We ran DFT (PBE) on a (010) film of ZrO2 (about 8 Å thick, with Hf for the outermost Zr) and found that its EA is 1.9 eV.
When ordered Ge₀.₅SiSn₀.₅C(010) [No. 8] (7.0 Å slab) is calculated with DFT (PBEsol), the EA is 4.5 eV.
When a (110) slab of orthorhombic tridymite (silica) [No. 20] (13.1 Å slab) is calculated with HSE06@PBE, the EA is 4.2 eV. Measurements on SiO2 (phase not stated) find an electron affinity of 0.9 eV.
When a 2D form of antimony telluride (Sb₂Te₃) [No. 166] (2L) is calculated with PBEsol+D3(BJ), the EA is 4.3 eV.
When ordered CdS₀.₅Se₀.₅(11-20) [No. 156] (6.3 Å slab) is calculated with DFT (r2SCAN), the EA is 3.9 eV.
We ran DFT (LDA) on the (110) surface of Ge [Ia-3] (4.9 Å film, hydrogen-capped) and found that its EA is 3.6 eV.
When a sheet of Janus SnSSe [P3m1] (1 layer) is calculated with HSE06@PBE (remark: doubtful), the EA is 5.2 eV.
We ran HSE06@PBE on a 2D form of antimony trisulfide (Sb₂S₃) [No. 12] (1-layer slab) and found that its EA is 4.5 eV.
When a (110) slab of zinc oxide (ZnO) [No. 216] (4.9 Å slab) is calculated with DFT (PBE), the EA is 4.3 eV. Experimentally, ZnO (P63mc) has an electron affinity of 4.3 eV.
We ran rev-vdW-DF2 on a 2D form of lead(II) oxide (PbO) [No. 31] (2L) and found that its EA is 2.8 eV.
When a sheet of Hf2SSe2Te is calculated with rev-vdW-DF2 (remark: doubtful), the EA is 4.9 eV.
We ran PBE+D3(BJ) on a 2D form of indium monotelluride (InTe) [No. 160] (2L) and found that its EA is 4.1 eV.
We ran DFT (LDA) on a (110) slab of gallium antimonide (GaSb) (13.2 Å slab) and found that its EA is 4.2 eV. As measured, the (110) surface of GaSb (F-43m) has an electron affinity of 4.06 eV (single crystal, (110) face, photoelectric threshold minus gap).
When BiSb₃SeTe₅(010) [No. 8] (8.5 Å slab) is calculated with r2SCAN+D3(BJ), the EA is 4.1 eV.
When the (110) surface of MgCdO2 [P4/mmm] (9.2 Å film) is calculated with HSE06@PBE, the EA is 3.6 eV.
When half-Heusler ZrCoBi(110) (4.4 Å slab) is calculated with DFT (PBE), the EA is 3.7 eV.
We ran PW91 on a sheet of Ge4Te3Se and found that its EA is 3.6 eV.
We ran PBE+D3(BJ) on a 2D form of SnP₂S₆ [No. 146] (1-layer slab) and found that its EA is 4.8 eV.
When the (11-20) surface of Ge2SiC [P3m1] (8.8 Å film) is calculated with DFT (r2SCAN), the EA is 4.5 eV.
When a sheet of GaScO3 [P3m1] (1 layer) is calculated with r2SCAN+rVV10 (remark: doubtful), the EA is 4.4 eV.
We ran DFT (PBE) on a (010) slab of magnesium silicon phosphide (MgSiP₂) [No. 33] (12.1 Å slab) and found that its EA is 3.9 eV.
When ordered Hg₀.₂Zn₀.₈Se₀.₆Te₀.₄(11-20) [No. 160] (8.3 Å slab) is calculated with DFT (PBEsol), the EA is 3.9 eV.
When a 2D form of Sn₃Te₄Se₂ is calculated with revPBE, the EA is 5.2 eV.
When orthorhombic perovskite magnesium metagermanate(001) (7.4 Å slab) is calculated with DFT (PBEsol), the EA is 4.9 eV.